First-principles data

When V<sub>B</sub> migration in AlB2-type YB<sub>2</sub> (path: the easiest) is calculated with r²SCAN on a learned potential's paths, the migration energy is 2.58 eV.
We ran RPA+ on HSE06's orbitals on diffusion of oxygen-site sulfur via oxygen vacancies in SrTiO<sub>3</sub> (tetragonal, doubly positive) (remark: this method missed its lab check) and found that its activation energy for 3D migration is 1.01 eV.
When diffusion of fluorine-site oxygen via fluorine vacancies in YF<sub>3</sub> (orthorhombic, net charge 0) is calculated with r²SCAN (remark: this method missed its lab check), the activation energy for 3D migration is 0.49 eV.
When Fe<sub>i</sub> migration in WS<sub>2</sub> (P6<sub>3</sub>/mmc) (bulk 2H, net charge 0, unpaired electrons: 2) is calculated with r²SCAN, the migration energy barrier E<sub>m</sub> parallel to the (0 0 1) plane is 0.71 eV.
We ran RPA+ on HSE06's orbitals on Cr<sub>i</sub> migration in Si<sub>3</sub>N<sub>4</sub> (β-phase, doubly positive, unpaired electrons: 4) (remark: this method missed its lab check) and found that its energy barrier to migration along [0 0 1] is 0.38 eV.
We ran HSE on diffusion of hafnium-site scandium via hafnium vacancies in HfO<sub>2</sub> (monoclinic, net charge -5) (remark: The guest and the vacancy have formal charges of one sign, so they may repel, and be kept together only by the definition; this method missed its lab check) and found that its energy barrier to migration along [0 0 1] is 2.42 eV.
When Mg migration by the interstitial mechanism in Mg3N2 (Ia-3) (charge: 2, path: the easiest) is calculated with r²SCAN on a learned potential's paths, the migration energy is 1.50 eV.
When V<sub>Ba</sub> migration in BaTa(PO<sub>4</sub>)<sub>2</sub> (C2/m) (ion charge: 2, path: the easiest) is calculated with r²SCAN on a learned potential's paths, the migration energy is 1.77 eV.
When Ge<sub>i</sub> migration in AlN (P6<sub>3</sub>mc) (wurtzite, net charge +4) is calculated with HSE (remark: In r2SCAN a form with the displaced host atom further from the guest, or the host further rearranged, lies up to 0.5 eV below the lowest compact form), the migration energy barrier E<sub>m</sub> parallel to the (0 0 1) plane is 2.49 eV.
We ran r²SCAN on Ni<sub>i</sub> migration in CaF<sub>2</sub> (fluorite-type, net charge 0) (remark: this method missed its lab check) and found that its activation energy for 3D migration is 0.64 eV.
We ran r²SCAN on Al<sub>i</sub> migration in TiO<sub>2</sub> (anatase, triply positive) (remark: this method missed its lab check) and found that its activation energy for 3D migration is 1.09 eV.
When Ru<sub>i</sub> migration in BN (F-43m) (zinc-blende, singly positive, unpaired electrons: 1) is calculated with HSE, the migration barrier for 3D diffusion is 2.35 eV.
When He migration by the interstitial mechanism in Al2O3 (θ-phase, charge 0) is calculated with RPA+ on r²SCAN's orbitals (remark: this method missed its lab check), the energy barrier to migration along [0 1 0] is 0.87 eV.
We ran r²SCAN on diffusion of gold-site silver via gold vacancies in Au (Fm-3m) (fcc) and found that its migration barrier for 3D diffusion is 0.54 eV, its max. E<sub>TS</sub> over solute jumps is 0.54 eV, its E<sub>a</sub> for diffusion is 1.01 eV, its vacancy formation energy (VFE) is 0.46 eV and its binding energy between a solute atom and a vacancy (positive if favourable) is -0.01 eV. Experimentally, Au (Fm-3m) has an activation energy of diffusion of 168 kJ/mol (for Ag, vacancy mechanism).
When O migration by the vacancy mechanism in Y4Zr3O12 (P-1) (charge: -2, path: the easiest) is calculated with r²SCAN on a learned potential's paths, the migration energy is 0.83 eV.
We ran r²SCAN on Pd<sub>i</sub> migration in Y<sub>2</sub>O<sub>3</sub> (Ia-3) (bixbyite, net charge 0) and found that its migration barrier for 3D diffusion is 0.41 eV.
When H<sub>i</sub> migration in ZrO<sub>2</sub> (P2<sub>1</sub>/c) (monoclinic, singly positive) is calculated with HSE, the migration energy barrier E<sub>m</sub> parallel to the (1 0 0) plane is 0.47 eV.
We ran r²SCAN on a learned potential's paths on S<sub>i</sub> migration in CdBeS<sub>2</sub> (Pmc2<sub>1</sub>) (path: the easiest) and found that its migration energy is 0.61 eV.
We ran RPA+ on HSE06's orbitals on Pt migration by the interstitial mechanism in ZnO (wurtzite, charge 0) (remark: this method missed its lab check) and found that its energy barrier for diffusion within the (0 0 1) plane is 1.32 eV.
When v<sub>Te</sub> migration in monoclinic VTe<sub>2</sub> (C2/m) (path: the easiest) is calculated with r²SCAN+rVV10 on a learned potential's paths, the migration energy is 0.77 eV.
When Li<sub>i</sub> migration in BAs (zinc-blende, singly positive) is calculated with RPA+ on r²SCAN's orbitals (remark: this method missed its lab check), the activation energy for 3D migration is 1.38 eV.
When Cd<sub>i</sub> migration in HgCd<sub>3</sub>Te<sub>4</sub> (P-43m) (ion charge: 2, path: the easiest) is calculated with HSE06 on a learned potential's paths, the migration energy is 0.65 eV.
We ran r²SCAN on a learned potential's paths on V<sub>Cu</sub> migration in chalcopyrite CuAlSe<sub>2</sub> (ion charge: 1, path: the easiest) and found that its migration energy is 0.84 eV.
We ran r²SCAN on a learned potential's paths on V<sub>O</sub> migration in Ba<sub>4</sub>Zr<sub>3</sub>TiO<sub>12</sub> (I4mm) (ion charge: -2, path: the easiest) and found that its migration energy is 1.31 eV.